{"formula": "LiCr(CO3)(SO4)", "sg": "P2_1", "xc": "hybrid DFT (HSE06)", "magnitude of the largest Cr magnetic moment within atomic spheres [μ_B]": 2.47}
{"formula": "Tl3Np3ZrS8", "sg": "R-3m", "xc": "r2SCAN+rVV10", "μ_Np [μ_B]": 3.58, "μ_Zr [μ_B]": 0.08}